Simulation summary

Within r2SCAN+U, V4LiO4F (I4/m) is found to have an E_form of -2.24 eV/atom.
NbCu3BaO5 (P-1) was studied in DFT (r2SCAN), where its cell volume per atom equals 14.2 Å3/atom.
AlInSrO4 (P2_1/m) was studied in DFT (r2SCAN), where its calculated Eg (direct) equals 3.29 eV.
Within DFT (r2SCAN), Ru4Co3KO12 (P-1) (remark: the magnetic order is undecided) is found to have a magnetic moment per atom of 0.20 μB per atom.